crystal; space group; case; functional; static dielectric constant
Li2InGaSe4; I-4, tetragonal; +3% [001] uniaxial strain, lateral dimensions fixed; r2SCAN; 8.4